First-principles data

Ge3Si3N8 (R3); HSE06@PBE; theoretical band gap: 4.61 eV